Relaxed structures from a DFT study of these cases:
- bulk wurtzite Al0.67Sc0.33N; ordered alloy with zigzag chains of the rarer cation, stress-free
- bulk bcc Mo; stress-free
- a shorted capacitor of wurtzite Al0.67Sc0.33N (0001) between Mo(110) electrodes; 8 cation planes thick, ordered alloy with zigzag chains of the rarer cation, bcc Mo strained to fit the film, abrupt single-domain model

They can include metastable forms, forms that only their symmetry keeps from distorting, and reference structures, such as a clean host or a free molecule. Many lattices were held, and may come from another functional. Learned potentials proposed many of the starting structures, and made any amorphous part.

A periodic stack of film and electrode (48 Al, 60 Mo, 71 N and 24 Sc atoms), relaxed in r2SCAN+rVV10 with its third lattice vector free:
203
Lattice="5.6364 0 0 -2.8182 14.7152 0 -2.0567 -0.3569 31.457" pbc="T T T"
Al -0.107 6.537 0.016
N 2.834 1.819 1.794
N -0.017 3.087 1.824
N 2.969 11.621 1.819
N 0.116 12.833 1.793
N 0.028 6.642 1.892
N 2.839 7.95 1.873
N 2.544 4.863 2.112
N -0.168 9.76 2.078
N 5.412 0.005 2.156
Sc -0.892 14.662 2.171
Sc -0.995 4.892 2.331
Sc 1.94 9.789 2.28
Al 1.852 12.976 2.423
Al 4.572 1.7 2.453
Al 1.75 3.192 2.467
Al 1.782 6.552 2.505
Al -1.009 8.089 2.453
Al -0.934 11.444 2.466
N 4.499 1.778 4.326
N 1.682 3.054 4.336
N -1.084 7.992 4.339
N -1.052 11.564 4.333
N 1.748 12.883 4.306
N 1.725 6.659 4.377
Sc -0.114 -0.016 4.515
N 1.969 -0.049 4.478
N -0.872 4.868 4.535
N 2.007 9.792 4.499
Sc 2.669 4.855 4.821
Sc -0.086 9.764 4.797
Al 2.737 1.628 4.918
Al -0.08 3.192 4.942
Al -0.06 6.548 4.945
Al 2.781 8.105 4.936
Al 2.806 11.461 4.92
Al -0.025 13.009 4.907
N 2.826 1.709 6.806
N 0.016 3.047 6.82
N 0.015 6.646 6.825
N 2.843 8.003 6.82
N 2.873 11.61 6.803
N 0.046 12.932 6.797
N 2.596 4.85 6.993
N -0.19 9.787 6.982
Sc 1.857 -0.048 7.29
Sc -0.951 4.868 7.324
Sc 1.896 9.79 7.32
Al 4.588 1.645 7.429
Al 1.795 3.18 7.429
Al 1.801 6.549 7.413
Al -1.01 8.104 7.416
Al -0.987 11.46 7.414
Al 1.8 13.005 7.422
N 4.545 1.716 9.293
N 1.727 3.074 9.302
N 1.731 6.649 9.293
N -1.084 8.001 9.293
N -1.07 11.568 9.289
N 1.745 12.931 9.288
N 1.942 -0.038 9.398
N -0.863 4.858 9.476
N 1.974 9.791 9.469
Sc 2.684 4.868 9.837
Sc -0.116 9.774 9.826
Sc -0.113 -0.03 9.903
Al 2.755 1.624 9.91
Al -0.054 3.181 9.912
Al -0.051 6.549 9.9
Al 2.771 8.097 9.899
Al -2.851 11.467 9.903
Al -0.049 13.021 9.903
N 2.844 1.714 11.786
N 0.019 3.069 11.785
N 0.019 6.65 11.774
N 2.84 7.994 11.775
N -2.781 11.577 11.777
N 0.041 12.929 11.779
N -0.179 -0.03 12.008
N 2.6 4.862 11.989
N -0.2 9.777 11.972
Sc -0.931 4.866 12.32
Sc 1.898 9.782 12.315
Sc 1.892 -0.037 12.427
Al -1.015 1.638 12.438
Al 1.799 3.166 12.408
Al 1.79 6.56 12.405
Al -1.02 8.088 12.4
Al -0.998 11.47 12.391
Al 1.818 13.008 12.427
N -1.093 1.731 14.312
N 1.724 3.056 14.278
N 1.697 6.672 14.281
N -1.109 7.982 14.274
N -1.064 11.57 14.257
N 1.748 12.917 14.296
N -0.849 4.857 14.447
N 1.983 9.788 14.449
N 1.966 -0.034 14.559
Sc 2.677 4.871 14.765
Sc -0.117 9.765 14.778
Sc -0.127 -0.03 14.923
Al -0.046 3.186 14.914
Al -0.079 6.544 14.916
Al 2.756 8.094 14.903
Al -2.835 11.464 14.886
Al -0.029 12.983 14.937
Al 2.777 1.66 14.966
N 0.03 3.081 16.786
N 2.544 4.878 16.838
N -0.045 6.647 16.807
N 2.811 7.988 16.794
N -2.723 11.562 16.75
N 0.076 12.861 16.795
N 2.872 1.784 16.852
N -0.18 9.75 16.887
N -0.197 -0.035 17.079
Sc 1.897 9.803 17.321
Sc 1.938 -0.057 17.405
Al 1.801 3.241 17.436
Sc -1.014 4.844 17.375
Al 1.747 6.515 17.384
Al -1.044 8.143 17.426
Al -0.945 11.394 17.429
Al 1.859 12.966 17.446
Al -0.98 1.663 17.49
Mo -0.409 -0.073 19.748
Mo 1.564 4.88 19.922
Mo 0.461 9.806 19.948
Mo 3.338 2.378 19.986
Mo 0.514 2.482 19.978
Mo -0.32 7.222 19.99
Mo 2.481 7.364 19.964
Mo -2.269 9.806 20.057
Mo 1.417 12.228 20.053
Mo -1.402 12.264 20.057
Mo 2.39 -0.061 20.158
Mo -1.32 4.836 20.151
Mo -1.329 1.196 22.165
Mo 1.443 1.177 22.165
Mo -0.359 3.628 22.188
Mo 2.416 3.625 22.18
Mo -2.268 6.097 22.186
Mo 0.586 6.09 22.17
Mo -1.319 8.544 22.16
Mo 1.477 8.548 22.162
Mo -3.25 10.981 22.179
Mo -0.42 10.998 22.193
Mo -2.335 13.46 22.212
Mo 0.541 13.46 22.205
Mo -0.398 -0.027 24.414
Mo 2.406 -0.03 24.427
Mo 0.552 2.418 24.422
Mo 3.379 2.413 24.416
Mo -1.31 4.871 24.428
Mo 1.523 4.875 24.413
Mo -0.401 7.309 24.397
Mo 2.421 7.323 24.392
Mo -2.299 9.773 24.388
Mo 0.51 9.764 24.4
Mo -1.37 12.222 24.421
Mo 1.422 12.225 24.416
Mo 0.621 6.094 26.624
Mo -1.381 8.539 26.598
Mo 1.438 8.545 26.574
Mo -3.313 11.016 26.582
Mo -2.342 13.428 26.647
Mo 0.495 13.445 26.624
Mo -1.299 1.183 26.681
Mo 1.503 1.192 26.653
Mo 2.493 3.629 26.672
Mo -0.321 3.659 26.669
Mo -2.209 6.1 26.657
Mo -0.485 10.984 26.683
Mo 2.316 0.075 28.736
Mo -2.661 9.972 28.695
Mo -2.056 2.331 28.85
Mo 1.77 4.818 28.803
Mo -1.293 4.928 28.849
Mo -0.272 7.25 28.764
Mo -1.388 12.217 28.826
Mo -0.45 -0.234 28.871
Mo 0.594 2.459 28.9
Mo -3.202 7.491 28.893
Mo 0.166 9.558 28.963
Mo 1.232 12.216 28.961
N 2.294 1.495 30.567
N -3.035 11.257 30.552
N -0.578 2.653 30.722
N -0.224 12.537 30.749
N -0.421 6.292 30.762
N -3.14 7.631 30.961
N 2.572 4.566 31.173
N 0.009 9.45 31.216
Sc 3.425 -0.308 31.293
Sc -2.092 9.389 31.307
N -2.954 14.309 31.303
Al 0.582 1.291 31.387
Al -2.296 2.89 31.437
Sc 0.489 4.487 31.355
Al 0.714 7.714 31.438
Al 0.818 11.103 31.427
Al -2.047 12.675 31.389
